GaNbCl$_{7}$ (Immm, orthorhombic) by r2SCAN+D4 -> net magnetic moment 0.0 μB/atom
HfSnN$_{2}$ (R3m, rhombohedral) by optB86b-vdW -> net magnetic moment 0.0 μB/atom
lead chloride iodide (PbICl) (Pnma, orthorhombic) by rev-vdW-DF2 -> net magnetic moment 0.0 μB/atom
KPd$_{3}$Si$_{2}$ (P6/mmm, hexagonal) by DFT (r2SCAN) -> net magnetic moment 0.0 μB/atom
Ra$_{2}$YNbO$_{6}$ (Fm$\bar{3}$m, cubic) by DFT (r2SCAN) -> net magnetic moment 0.0 μB/atom
TlNdS$_{2}$ (Fd$\bar{3}$m, cubic) by DFT (r2SCAN) (remark: 4f moments left out) -> net magnetic moment 0.0 μB/atom
BaAuSn$_{3}$ (I4mm, tetragonal) by DFT (r2SCAN) -> net magnetic moment 0.0 μB/atom
N$_{2}$S$_{3}$O (Cc, monoclinic) by r2SCAN+D4 -> net magnetic moment 0.0 μB/atom
Sr$_{2}$PdTl (Fm$\bar{3}$m, cubic) by DFT (r2SCAN) -> net magnetic moment 0.0 μB/atom
L12 ZrRh$_{3}$ by DFT (r2SCAN) -> net magnetic moment 0.0 μB/atom
PtAg3 (Pm-3m) by DFT (r2SCAN) -> net magnetic moment 0.0 μB/atom
LaReBN (P4/nmm, tetragonal) by DFT (r2SCAN) -> net magnetic moment 0.0 μB/atom
CaCu5-type SrPt$_{5}$ by DFT (r2SCAN) -> net magnetic moment 0.0 μB/atom
Cs2SiTe3 (C2/m) by r2SCAN+rVV10 -> net magnetic moment 0.0 μB/atom
CsRh$_{2}$Se$_{2}$ (I4/mmm, tetragonal) by r2SCAN+rVV10 (remark: the magnetic order is undecided) -> net magnetic moment 0.2 μB/atom
CuGe$_{2}$P$_{2}$ (P1, triclinic) by DFT (r2SCAN) -> net magnetic moment 0.0 μB/atom
BaCa$_{3}$Ti$_{4}$O$_{12}$ (Pm, monoclinic) by r2SCAN+rVV10 -> net magnetic moment 0.0 μB/atom
BeNb2O4 (Pm) by DFT (r2SCAN) -> net magnetic moment 0.0 μB/atom
CaCu$_{4}$As$_{2}$ (R$\bar{3}$m, rhombohedral) by DFT (r2SCAN) -> net magnetic moment 0.0 μB/atom
BeTiF$_{6}$ (Fm$\bar{3}$m, cubic) by DFT (r2SCAN) -> net magnetic moment 0.0 μB/atom
Ta3B4 (Immm) by DFT (r2SCAN) -> net magnetic moment 0.0 μB/atom
Li$_{2}$ZnSi (P6$_{3}$/mmc, hexagonal) by DFT (r2SCAN) -> net magnetic moment 0.0 μB/atom
NaBa3SbO6 (R-3c) by hybrid DFT (HSE06) -> net magnetic moment 0.0 μB/atom
SrLa$_{2}$Sn$_{2}$As$_{4}$ (P$\bar{3}$m1, trigonal) by r2SCAN+rVV10 -> net magnetic moment 0.0 μB/atom